Calculated properties

* Ta4GaC3 (P63/mmc): r²SCAN volume 13 Å³ per atom